Simulation summary

compound  space group  case  theory  remark  result
Cd3ZnSTe3  Amm2  -  BEEF-vdW  -  volume 32.7 Å³/atom
Pb₂STe  -  2D sheet  GLLB-SC  -  hole mass (harmonic mean over directions) 0.349 m_e
tetragonal CoPt₂  I4₁/amd  (0 0 1) slab, 17.2 Å film  DFT (r2SCAN)  -  surface energy 2.33 J/m2
tetragonal Hf₄Cu₃AgGe₈  I4̄2m  -  DFT (r2SCAN)  -  density 10.04 g/cm³; mean distance to the nearest neighbour 2.615 Å; lattice constant a 5.348 Å; lattice constant c 18.44 Å; mean distance from Cu to its 8 nearest neighbours 2.600 Å; mean distance from Ag to its 8 nearest neighbours 2.629 Å
tetragonal MgAgSn  I4/mmm  neutral Sn vacancy, 30-atom cell  DFT (r2SCAN)  -  mean outward shift of the defect site's first shell of neighbours -0.046 Å; largest shift of a host atom 0.102 Å
Sr2SnI6  C2/m  -  rVV10  doubtful  electron effective mass 0.69 m_e
VCr5  Cmmm  (010) surface, 12.0 Å film  DFT (r2SCAN)  -  mean distance to the nearest neighbour 2.427 Å; distance between the film's outermost nuclei 10.07 Å; shortest distance between two atoms 2.388 Å
cubic La₄Sn₃  I4̄3d  neutral C interstitial defect, 28-atom cell, Sn-rich  hybrid DFT (HSE06)  doubtful: it includes the strain energy of another functional's geometry  formation energy 1.91 eV